DFT results

Compound	Symmetry	Theory	Remark	Result
CuLa3	P4/mmm	r²SCAN	-	electronic density of states near the Fermi level (within about 0.2 eV) 1.367 states/eV per atom; average band velocity magnitude at EF 3.321 10⁵ m/s; relative energy vs. the Pnma polymorph 24.80 meV atom⁻¹
W5Se6Te4	P-3m1	HISS	-	electronic density of states near the Fermi level (within about 0.4 eV) 0.283 states/eV per atom
Zn3AsCl3	Pm	GAM	-	mean atomic volume 27.8 Å³/atom
YMnCuAs2	I-4m2	HSE	not the ground state	net magnetic moment μ 0.82 μB per atom